First-principles data

rev-vdW-DF2//r²SCAN+rVV10 gives the reaction O-[C4H12NSi]* + Ru(EtCp)(NC4H4) → O-Ru(NC4H4)* + [C4H12NSi]EtCp (Ru(EtCp)(NC4H4) = (ethylcyclopentadienyl)(pyrrolyl)ruthenium) at a full inhibitor layer of bis(dimethylamino)dimethylsilane (bound by SiMe2(NMe2)2 + H* → SiC4H12N* + C2H7N; 2.1 per nm²) on a-SiO2 (4.1 OH/nm²) (lateral cell area: 1.45 nm²) (remark: not checked against measurements; a higher saddle may lie on the way; from a constrained structure, not a true saddle; one patch of a glass that a learned potential made; the slab has a lower form) a transition-state energy referenced to the reactants at infinite separation of 3.01 eV and a surface reaction barrier starting from the adsorbed state of 3.63 eV.
rev-vdW-DF2//r²SCAN+rVV10 gives the reaction TiCl4 → TiCl4* (between the inhibitors) at a full inhibitor layer of bis(dimethylamino)dimethylsilane (bound by SiMe2(NMe2)2 → SiC6H17N2* + ½ H2; 1.9 per nm²) on clean (0001) facet of Ru (lateral cell area: 1.57 nm²) (remark: not checked against measurements; the inhibitors move aside, over an unknown barrier; the top may be a constrained point on the way into the layer) a transition-state energy referenced to the reactants at infinite separation of -0.41 eV.
optB88-vdW//r²SCAN+rVV10 gives the reaction [C2H3O2]* + Ru(acac)3 → acac* + [C2H3O2]Ru(acac)2 (Ru(acac)3 = tris(acetylacetonato)ruthenium) at a full inhibitor layer of acetic acid (bound by AcOH + NH2* → C2H3O2* + NH3; 4.3 per nm²), less one molecule per cell, on amorphous Si3N4 with 4.3 NH2 and 4.3 NH per nm² (1.16 nm² cell) (remark: not checked against measurements; its edge-sharing tetrahedra may be unusually reactive; one patch of a glass that a learned potential made; the slab has a lower form) a transition-state energy referenced to the reactants at infinite separation of 1.93 eV, a surface reaction barrier starting from the adsorbed state of 3.48 eV, a reaction energy with the products still adsorbed, referenced to the separated reactants of 0.29 eV and a ΔE, separated reactants → separated products of 0.82 eV.
rev-vdW-DF2//r²SCAN+rVV10 predicts that the reaction Mo(NtBu)2(NMe2)2 → Mo(NtBu)(NMe2)2* + NtBu* (Mo(NtBu)2(NMe2)2 = bis(tert-butylimido)bis(dimethylamido)molybdenum) at a full inhibitor layer of acetylacetone (enol) (bound by Hacac → C5H7O2* + ½ H2; 2.7 per nm²) on clean (110) facet of W (lateral cell area: 1.48 nm²) (remark: not checked against measurements; from a constrained structure, not a true saddle) has a transition-state energy referenced to the reactants at infinite separation of 7.89 eV, a surface reaction barrier starting from the adsorbed state of 8.62 eV and a shift of the transition-state energy by the inhibitor, inhibited less uninhibited surface, each at its best site of 12.34 eV.